Simulation summary

ion-pair production in the gas phase (e + AsH2(NiPr2) → AsH(NiPr2)⁺ + H⁻ + e) / B2GP-PLYP-D3(BJ)//ωB97X-D3(BJ) (remark: not checked against measurements) / minimum energy thermochemically required for the reaction at 0 K 8.50 eV
gas-phase dissociative electron attachment e⁻ + Se(NH2)(OtBu) → Se(OtBu)⁻ + NH2 / B2GP-PLYP-D3(BJ)//ωB97X-D3(BJ) (remark: not checked against measurements) / minimum energy thermochemically required for the reaction at 0 K 0.76 eV
gas-phase ion-pair formation e⁻ + YCl2(NEt2) → YCl2⁻ + NEt2⁺ (rearranged) + e⁻ / CCSD(T)//ωB97X-D3(BJ) (remark: not checked against measurements) / minimum energy thermochemically required for the reaction at 0 K 7.39 eV
the gas-phase dissociative ionization e⁻ + Hf(NMe2)3(SMe) → Hf(NMe2)3 + SMe⁺ (rearranged) + 2 e⁻ / r2SCAN-D4//ωB97X-D3(BJ) (remark: not checked against measurements) / minimum energy thermochemically required for the reaction at 0 K 11.96 eV
the gas-phase dissociative ionization e⁻ + GeCl3(NMe2) → GeCl3 + NMe2⁺ (rearranged) + 2 e⁻ / B2GP-PLYP-D3(BJ)//ωB97X-D3(BJ) (remark: not checked against measurements) / minimum energy thermochemically required for the reaction at 0 K 8.88 eV
gas-phase dissociative electron attachment e⁻ + Ti(OMe)4(AsH3) → Ti(OMe)4⁻ + AsH3 / B2GP-PLYP-D3(BJ)//ωB97X-D3(BJ) (remark: not checked against measurements) / minimum energy thermochemically required for the reaction at 0 K 0.00 eV
the gas-phase ion-pair formation e⁻ + Ir(NMe2)3 → Ir(NMe2)2⁻ + NMe2⁺ (rearranged) + e⁻ / r2SCAN-D4//ωB97X-D3(BJ) (remark: not checked against measurements) / minimum energy thermochemically required for the reaction at 0 K 7.94 eV
gas-phase ion-pair formation e⁻ + MoOCl(NEtMe) → MoCl(NEtMe)⁺ (rearranged) + O⁻ + e⁻ / CCSD(T)//ωB97X-D3(BJ) (remark: not checked against measurements; some of this molecule's thresholds have a large triples correction; a ground state's spin is unsure) / minimum energy thermochemically required for the reaction at 0 K 11.93 eV
gas-phase dissociative ionization e⁻ + SbCl3(py) → SbCl3 + pyridine⁺ + 2 e⁻, py: pyridine / CCSD(T)//ωB97X-D3(BJ) (remark: not checked against measurements) / minimum energy thermochemically required for the reaction at 0 K 9.71 eV
the gas-phase ion-pair formation e⁻ + GaMe2(SiCl3) → GaMe(SiCl3)⁺ + CH3⁻ + e⁻ / CCSD(T)//ωB97X-D3(BJ) (remark: not checked against measurements) / minimum energy thermochemically required for the reaction at 0 K 9.62 eV
gas-phase dissociative ionization e⁻ + BMe2(acac) → BMe(acac)⁺ + CH3 + 2 e⁻, acac: acetylacetonato / PBE0-D3(BJ)//ωB97X-D3(BJ) (remark: not checked against measurements) / minimum energy thermochemically required for the reaction at 0 K 8.00 eV
gas-phase dissociative electron attachment e⁻ + W(CO)5(NCMe) → W(CO)4(NCMe)⁻ + CO, NCMe: acetonitrile / B2GP-PLYP-D3(BJ)//ωB97X-D3(BJ) (remark: not checked against measurements) / minimum energy thermochemically required for the reaction at 0 K 0.42 eV
the gas-phase ion-pair formation e⁻ + La(SiMe3)Cl2 → La(SiMe3)Cl⁺ (rearranged) + Cl⁻ + e⁻ / PBE0-D3(BJ)//ωB97X-D3(BJ) (remark: not checked against measurements) / minimum energy thermochemically required for the reaction at 0 K 7.01 eV
the gas-phase dissociative ionization e⁻ + Pd(NH2)(acac) → Pd(NH2) + acac⁺ (rearranged) + 2 e⁻, acac: acetylacetonato / r2SCAN-D4//ωB97X-D3(BJ) (remark: not checked against measurements) / minimum energy thermochemically required for the reaction at 0 K 11.62 eV
Cr(C2H4)(CO)3⁻ + CO channel of dissociative attachment to Cr(C2H4)(CO)4 in the gas phase / ωB97M-V//ωB97X-D3(BJ) (remark: not checked against measurements; the double hybrid and the other functionals disagree) / minimum energy thermochemically required for the reaction at 0 K 0.01 eV
gas-phase dissociative ionization e⁻ + Cr(CO)4(CNMe) → Cr(CO)3(CNMe) + CO⁺ + 2 e⁻, CNMe: methyl isocyanide / ωB97M-V//ωB97X-D3(BJ) / minimum energy thermochemically required for the reaction at 0 K 15.75 eV